When a neutral Zn-on-Al antisite (Zn<sub>Al</sub>) in Y<sub>2</sub>ZnAl (space group Amm2) (24 atoms per supercell) is calculated with r²SCAN+D3(BJ), the N(E) within ~0.4 eV of E<sub>F</sub> is 0.903 states/eV per atom.
We ran mBEEF on substitutional Ni on the Ag site (Ni<sub>Ag</sub>) in Pt<sub>6</sub>AgIn (space group P4/mmm) (1/4 substitution) and found that its N(E) within ~0.4 eV of E<sub>F</sub> is 0.871 states/eV per atom.
When Ag substituting for Mg in MgZrSb2 (space group P-3m1) (1 in 9) is calculated with DFT (PBEsol), the N(E) within ~0.4 eV of E<sub>F</sub> is 0.357 states/eV per atom.
We ran rev-vdW-DF2 on TaPd<sub>9</sub>Ga<sub>2</sub> (space group P4/mmm) and found that its N(E) within ~0.4 eV of E<sub>F</sub> is 0.496 states/eV per atom.
We ran HSE06 hybrid DFT on F substituting for B in AlB2-type ScB2 (space group P6/mmm) (1 in 16) and found that its N(E) within ~0.4 eV of E<sub>F</sub> is 0.205 states/eV per atom.
When the neutral Zr vacancy (V<sub>Zr</sub>) in HfZrTaSi<sub>6</sub> (space group P2) (36 atoms per supercell) is calculated with HSE06 hybrid DFT, the N(E) within ~0.4 eV of E<sub>F</sub> is 0.265 states/eV per atom.
We ran HSE06 hybrid DFT on a neutral Ru-on-Nb antisite (Ru<sub>Nb</sub>) in Y<sub>3</sub>NbRu<sub>4</sub> (space group P4/mmm) (32 atoms per supercell) and found that its N(E) within ~0.4 eV of E<sub>F</sub> is 0.435 states/eV per atom.
We ran OFR2 on La<sub>2</sub>Pd<sub>4</sub>InAl (space group P-3m1) and found that its N(E) within ~0.4 eV of E<sub>F</sub> is 0.547 states/eV per atom.
When the neutral Al vacancy (V<sub>Al</sub>) (site 4 of 4) in LaSc<sub>3</sub>Al<sub>8</sub> (space group Cm) (36 atoms per supercell) is calculated with r²SCAN+SOC, the N(E) within ~0.4 eV of E<sub>F</sub> is 0.588 states/eV per atom.
We ran r²SCAN+SOC on the neutral Ir vacancy (V<sub>Ir</sub>) in Ba<sub>3</sub>Ir<sub>4</sub>In<sub>4</sub> (space group I-42m) (33 atoms per supercell) and found that its N(E) within ~0.4 eV of E<sub>F</sub> is 0.614 states/eV per atom.
When a neutral Ta-on-Cr antisite in Ta4MoCr (space group P4/mmm) (24-atom cell) is calculated with r²SCAN+rVV10, the N(E) within ~0.4 eV of E<sub>F</sub> is 0.983 states/eV per atom.
We ran LDA (VWN) on V6RuCo (space group Pm-3) and found that its N(E) within ~0.4 eV of E<sub>F</sub> is 0.952 states/eV per atom.
When HfZrTi<sub>2</sub>Te<sub>8</sub> (space group C2/m) is calculated with rev-vdW-DF2 (remark: doubtful), the N(E) within ~0.4 eV of E<sub>F</sub> is 0.442 states/eV per atom.
We ran r²SCAN+SOC on substitutional Re on the In site (Re<sub>In</sub>) in A15 Nb<sub>3</sub>In (1/8 substitution) and found that its N(E) within ~0.4 eV of E<sub>F</sub> is 1.101 states/eV per atom.
We ran DFT (PBEsol) on Ba<sub>3</sub>IrO<sub>7</sub> (space group P4/mbm) and found that its N(E) within ~0.4 eV of E<sub>F</sub> is 0.676 states/eV per atom, its spin polarization near E<sub>F</sub> is 19.81 %, its VRH shear modulus G is 31.29 GPa, its isotropic Young's modulus in the Voigt–Reuss–Hill (VRH) scheme is 83.54 GPa, its C<sub>11</sub> is 93.66 GPa and its C<sub>12</sub> is 77.30 GPa.
We ran HSE06 hybrid DFT on the neutral Cu vacancy (V<sub>Cu</sub>) in Cu<sub>2</sub>In (space group Fd-3m) (24 atoms per supercell) (remark: doubtful) and found that its N(E) within ~0.4 eV of E<sub>F</sub> is 0.284 states/eV per atom.
When Ni substituting for Cu in V3Cu2 (space group I4/mmm) (1 in 10) is calculated with r²SCAN+rVV10, the N(E) within ~0.4 eV of E<sub>F</sub> is 0.748 states/eV per atom.
We ran HISS on CuRh2Sn2 (space group Pmma) and found that its N(E) within ~0.4 eV of E<sub>F</sub> is 0.345 states/eV per atom.
When Pt<sub>2</sub>Ni<sub>3</sub>CuAl<sub>6</sub> (space group Cm) is calculated with r²SCAN+SOC, the N(E) within ~0.4 eV of E<sub>F</sub> is 0.303 states/eV per atom.
When Zr<sub>10</sub>Ga<sub>3</sub>Bi<sub>3</sub> (space group P-62m) is calculated with r2SCAN meta-GGA, the N(E) within ~0.4 eV of E<sub>F</sub> is 0.588 states/eV per atom.
We ran r2SCAN meta-GGA on the neutral C vacancy (V<sub>C</sub>) (next to 3 Si and 1 W) in WTiSi<sub>3</sub>C<sub>5</sub> (space group P3m1) (40 atoms per supercell) and found that its N(E) within ~0.4 eV of E<sub>F</sub> is 0.259 states/eV per atom.
We ran DFT (PBEsol) on substitutional Pd on the Pt site (Pd<sub>Pt</sub>) in PtAg<sub>3</sub> (space group Pm-3m) (1/8 substitution) and found that its N(E) within ~0.4 eV of E<sub>F</sub> is 0.352 states/eV per atom.
We ran optB86b-vdW+SOC on molybdenum on the manganese site in tetragonal YMn2Si2 (space group I4/mmm) (1 in 10) and found that its N(E) within ~0.4 eV of E<sub>F</sub> is 0.611 states/eV per atom, its net spin magnetic moment per cell is 15.08 μ_B, its max. atomic spin moment m<sub>s</sub> is 1.783 μ_B and its maximum on-site orbital magnetic moment (absolute value) is 0.033 μ_B.
When Bi replacing Al in D03 Cu3Al (1 in 8) is calculated with HSE12s, the N(E) within ~0.4 eV of E<sub>F</sub> is 0.230 states/eV per atom.
We ran r2SCAN meta-GGA on Fe6PtPdNi2 (space group P4mm) and found that its N(E) within ~0.4 eV of E<sub>F</sub> is 0.635 states/eV per atom, its spin polarization near E<sub>F</sub> is -60.77 % and its max. atomic spin moment m<sub>s</sub> is 3.234 μ_B.
When In<sub>4</sub>Ga<sub>3</sub>Te<sub>6</sub>Se (space group P-1) is calculated with r²SCAN+D3(BJ)-ATM, the N(E) within ~0.4 eV of E<sub>F</sub> is 0.422 states/eV per atom.
When cubic Yb<sub>4</sub>As<sub>3</sub> is calculated with HSE06 hybrid DFT, the N(E) within ~0.4 eV of E<sub>F</sub> is 0.518 states/eV per atom.
When a neutral Si-on-C antisite (Si<sub>C</sub>) (site 4 of 4) in GeSiC (space group P1) (48 atoms per supercell) is calculated with HSE06 hybrid DFT, the N(E) within ~0.4 eV of E<sub>F</sub> is 0.110 states/eV per atom.
We ran DFT (PBEsol) on substitutional Ni on the Co site (Ni<sub>Co</sub>) (6-fold site) in LaCo<sub>4</sub>B (space group P6/mmm) (dopant: Ni, 12.5%) and found that its N(E) within ~0.4 eV of E<sub>F</sub> is 1.185 states/eV per atom, its spin polarization near E<sub>F</sub> is -47.83 %, its net spin magnetic moment per cell is 5.295 μ_B and its max. atomic spin moment m<sub>s</sub> is 1.613 μ_B.
We ran HSE06 hybrid DFT on PdSi<sub>2</sub>P<sub>3</sub> (space group Imm2) and found that its N(E) within ~0.4 eV of E<sub>F</sub> is 0.093 states/eV per atom.
When Hf<sub>2</sub>TiCu<sub>3</sub>Ga<sub>3</sub> (space group Amm2) is calculated with r2SCAN meta-GGA, the N(E) within ~0.4 eV of E<sub>F</sub> is 0.383 states/eV per atom and the mixing energy relative to HfCuGa and TiCuGa in the P-62m structure is 3.482 meV/atom.
We ran r2SCAN meta-GGA on Pt<sub>16</sub>Au<sub>2</sub>Ag<sub>9</sub> (space group Imm2) (closely spaced dopants) and found that its N(E) within ~0.4 eV of E<sub>F</sub> is 0.862 states/eV per atom and its defect–defect interaction energy (negative if attractive) is -0.020 eV.